Calculated properties

| crystal | space group | case | theory | result |
|---|---|---|---|---|
| intermetallic Ru3Rh2Al5 | P4/mmm | biaxially strained by +2% in the (100) plane, cell otherwise fixed | PBEsol | mean NN distance 2.599 Å; shortest bond length from Rh to its first coordination sphere 2.631 Å; maximum first-shell Rh–neighbour separation r_max 2.631 Å |
| Pb2Sn2Se3S | I4/mmm | at 1.5 GPa | PET-OMat-S (machine-learned potential) | volume 27.4 Å3/atom |